{"formula": "GaSb", "case": "vacant Sb site complexed with Be substituting for Ga, charge 0, Cs symmetry, local vibrational mode: the 2nd highest of 3, mainly a stretch of Sb-Be", "xc": "RPBE at r²SCAN's lattice", "harmonic wavenumber (64-site cell, one k-point) [cm-1]": 532}
{"formula": "o-HfO2", "sg": "Pca21, orthorhombic", "case": "Ta substituting for Hf complexed with C substituting for O, charge -3, at a 4-fold site of O, C1 symmetry, local vibrational mode: the only one, mainly a stretch of Ta-C", "xc": "HSE06 at r²SCAN's lattice", "remark": "its lab check passed, but had no case like this", "harmonic wavenumber [cm-1]": 877}
{"formula": "bare Ru(0001)", "case": "band of the bend of CH bonded to two C and two Ru (mixed with the bend of CH bonded to two C and Ru; C-C stretch of CH bonded to two C and Ru; the 2nd highest in wavenumber of 3 such; one mode per cell) at the reacting site after the step RuCp2 → C10H9Ru* + H* (RuCp2 dissociates at a C-H bond of a ring), 1.0 nm² cell", "xc": "PBEsol", "remark": "such values missed their lab check in r2SCAN+rVV10; the product may have lower forms", "harmonic wavenumber [cm-1]": 1011}
{"formula": "(101)-oriented alpha-cristobalite SiO2 with 4.9 Q3 Si-OH surface sites per nm²", "case": "band of the Si-O stretch of OH bonded to Si (the lower in wavenumber of 2 such; one mode per cell) at the reacting site after the step O-H* + Mo(NtBu)2(NMe2)2 → O-Mo(NtBu)2(NMe2)* + HNMe2, 1.6 nm² cell", "xc": "r²SCAN+rVV10", "remark": "such values missed their lab check in r2SCAN+rVV10; the product may have lower forms", "harmonic wavenumber [cm-1]": 906, "harmonic wavenumber with D in place of H [cm-1]": 910}
{"formula": "ZnTe", "case": "vacant Te site complexed with P substituting for Te, charge +1, Cs symmetry, local vibrational mode: the 3rd highest of 4, mainly a stretch of Zn-P", "xc": "r²SCAN", "harmonic wavenumber [cm-1]": 317, "harmonic wavenumber (64-site cell, one k-point) [cm-1]": 317}
{"formula": "otherwise H-terminated Si(110)", "case": "band of the bend of SiH bonded to three Si (6 modes per cell) beside the reacting site before the step SiHCl3(g) → SiHCl2* + Cl* (at two bonded surface atoms (bare Si and bare Si)), 1.3 nm² cell", "xc": "r²SCAN+rVV10", "harmonic wavenumber (intensity-weighted mean) [cm-1]": 624, "harmonic wavenumber with D in place of H [cm-1]": 465}
{"formula": "amorphous InGaZnO4 with 6.9 OH/nm²", "case": "band of the O-H stretch of OH bonded to Ga (one mode per cell) at the reacting site before the step O-H* + TiCl4 → O-TiCl3* + HCl, 1.2 nm² cell", "xc": "rev-vdW-DF2", "remark": "such values missed their lab check in r2SCAN+rVV10; one small patch, and a learned potential made the glass", "harmonic wavenumber [cm-1]": 3670}
{"formula": "clean Mo(110)", "case": "band of the antisymmetric Mo-C stretch of C bonded to Co, three Mo and O (mixed with the Co-C stretch of C bonded to Co, three Mo and O; the lower in wavenumber of 2 such; one mode per cell) at the reacting site after the step CoCp(CO)2 → Co(C5H5)(CO)* + CO*, 1.1 nm² cell", "xc": "r²SCAN+rVV10", "remark": "such values missed their lab check in r2SCAN+rVV10; the product may have lower forms", "harmonic wavenumber [cm-1]": 303, "harmonic wavenumber with D in place of H [cm-1]": 300}